Simulation summary

monoclinic Mg6Te5Se in C2/m, monoclinic, +1.2% shear strain between [001] and [010] | SevenNet-l3i5 (machine-learned potential) | strain energy: 0.311 meV/atom | shear stress: 0.324 GPa
MgScNO in Pbcm | HSE06 (remark: doubtful) | directional harmonic mean hole mass ⟨1/mh*⟩⁻¹: 0.495 m0
orthorhombic Fe2CoNi4 in Imm2, orthorhombic | r2SCAN | volume per atom: 11 Å3/atom
tetragonal Zr2VSi2 in P4/mbm, tetragonal | SCAN+rVV10 | N(E) within ~0.2 eV of EF: 0.514 states/eV per atom
rhombohedral AuTaF6 in R-3, rhombohedral | PBEsol (remark: doubtful: it relaxed to a cell whose proportions differ from the given one's by over 8%) | computed Eg (direct): 2.034 eV
orthorhombic Sr3C in Cmme, orthorhombic | r2SCAN | formation energy: 0.5 eV per atom
rhombohedral Ga2NAs in R3m, rhombohedral, +1.6% biaxial strain in the (0001) plane | LDA | N(E) within ~0.2 eV of EF: 0.126 states/eV per atom | strain energy: 5.222 meV/atom | half-trace of the in-plane stress tensor (compression negative): 3.046 GPa
RuB in P-6m2, at 3 GPa | r2SCAN | R at 589 nm: 42.98 % | index of refraction n for 589 nm light: 3.367 | extinction coefficient κ (λ = 589 nm): 2.133 | index of refraction n for 193 nm light: 2.404 | extinction coefficient κ (λ = 193 nm): 2.089